DFT results

GaAsSeS3 (space group P1) by r²SCAN+rVV10 -> mean Bader atomic volume of gallium 13.1 Å^3, mean Bader atomic volume of arsenic 15.1 Å^3, mean Bader atomic volume of selenium 31.1 Å^3, mean Bader atomic volume of sulfur 28.6 Å^3
CaPdPtGa2 (space group I-4m2) by r2SCAN -> mean Bader atomic volume of calcium 13.9 Å^3, mean Bader atomic volume of palladium 20.4 Å^3, mean Bader atomic volume of platinum 24.3 Å^3, mean Bader atomic volume of gallium 17.2 Å^3
LaMg11 (space group I41/amd) by r2SCAN -> mean Bader atomic volume of lanthanum 31.2 Å^3, mean Bader atomic volume of magnesium 20.9 Å^3
IrMnTe4 (space group #10) by r²SCAN+rVV10 -> mean Bader atomic volume of manganese 12.8 Å^3, mean Bader atomic volume of iridium 20.1 Å^3, mean Bader atomic volume of tellurium 29.8 Å^3
FeAl2S4 (space group I-42m) by r2SCAN -> mean Bader atomic volume of iron 13.3 Å^3, mean Bader atomic volume of aluminum 5.3 Å^3, mean Bader atomic volume of sulfur 30.6 Å^3
C12H8O4Pb (space group #15) by r²SCAN+rVV10 -> mean Bader atomic volume of lead 25.3 Å^3, mean Bader atomic volume of hydrogen 5.7 Å^3, mean Bader atomic volume of carbon 10.0 Å^3, mean Bader atomic volume of oxygen 16.3 Å^3
Au3Pt5 (space group #65) by r2SCAN -> mean Bader atomic volume of platinum 16.2 Å^3, mean Bader atomic volume of gold 15.9 Å^3
GaMnV6 (space group #200) by r2SCAN -> mean Bader atomic volume of vanadium 12.1 Å^3, mean Bader atomic volume of manganese 15.9 Å^3, mean Bader atomic volume of gallium 17.1 Å^3
In5Mg2 (space group #127) by r2SCAN -> mean Bader atomic volume of magnesium 7.4 Å^3, mean Bader atomic volume of indium 31.2 Å^3
Al2CaBa (space group #63) by r2SCAN -> mean Bader atomic volume of barium 40.6 Å^3, mean Bader atomic volume of calcium 40.4 Å^3, mean Bader atomic volume of aluminum 34.3 Å^3
C14H18N6 (space group #2) by r²SCAN+rVV10 -> mean Bader atomic volume of carbon 7.2 Å^3, mean Bader atomic volume of hydrogen 6.5 Å^3, mean Bader atomic volume of nitrogen 14.0 Å^3
ZnPt4Ca2Ge3 (space group #115) by r2SCAN -> mean Bader atomic volume of calcium 13.5 Å^3, mean Bader atomic volume of platinum 24.3 Å^3, mean Bader atomic volume of zinc 13.4 Å^3, mean Bader atomic volume of germanium 16.2 Å^3
La6Ni2Ru (space group P21/c) by r2SCAN -> mean Bader atomic volume of lanthanum 30.4 Å^3, mean Bader atomic volume of nickel 27.9 Å^3, mean Bader atomic volume of ruthenium 28.7 Å^3
SnInTlBr4 (space group #63) by r²SCAN+rVV10 -> mean Bader atomic volume of thallium 36.1 Å^3, mean Bader atomic volume of indium 36.1 Å^3, mean Bader atomic volume of tin 21.4 Å^3, mean Bader atomic volume of bromine 40.4 Å^3
Mn2GeS4 (space group #62) by r2SCAN -> mean Bader atomic volume of manganese 11.7 Å^3, mean Bader atomic volume of germanium 12.9 Å^3, mean Bader atomic volume of sulfur 26.3 Å^3
AlRbF4 (space group #127) by r2SCAN -> mean Bader atomic volume of rubidium 23.9 Å^3, mean Bader atomic volume of aluminum 3.0 Å^3, mean Bader atomic volume of fluorine 13.8 Å^3
CuRh2Ni (space group #99) by r2SCAN -> mean Bader atomic volume of nickel 11.0 Å^3, mean Bader atomic volume of rhodium 14.0 Å^3, mean Bader atomic volume of copper 11.0 Å^3
CuBiLaBaO5 (space group #99) by r²SCAN+U -> mean Bader atomic volume of barium 24.8 Å^3, mean Bader atomic volume of lanthanum 17.5 Å^3, mean Bader atomic volume of bismuth 22.0 Å^3, mean Bader atomic volume of copper 10.8 Å^3, mean Bader atomic volume of oxygen 14.1 Å^3
Ca3Ga2GeSi (space group Imm2) by r2SCAN -> mean Bader atomic volume of calcium 15.3 Å^3, mean Bader atomic volume of gallium 24.6 Å^3, mean Bader atomic volume of germanium 35.9 Å^3, mean Bader atomic volume of silicon 35.3 Å^3
Zr3Fe8Sn (space group R3m) by r2SCAN -> mean Bader atomic volume of zirconium 14.3 Å^3, mean Bader atomic volume of iron 14.3 Å^3, mean Bader atomic volume of tin 20.5 Å^3
AlGa4Cu3Ca2 (space group #115) by r2SCAN -> mean Bader atomic volume of calcium 13.9 Å^3, mean Bader atomic volume of copper 18.1 Å^3, mean Bader atomic volume of gallium 21.2 Å^3, mean Bader atomic volume of aluminum 11.7 Å^3
NiLa2 (space group #189) by r2SCAN -> mean Bader atomic volume of lanthanum 26.9 Å^3, mean Bader atomic volume of nickel 27.1 Å^3
TaS3 (space group #12) by r²SCAN+rVV10 -> mean Bader atomic volume of tantalum 11.6 Å^3, mean Bader atomic volume of sulfur 22.2 Å^3
Ga2Ba (space group #74) by r2SCAN -> mean Bader atomic volume of barium 27.3 Å^3, mean Bader atomic volume of gallium 25.1 Å^3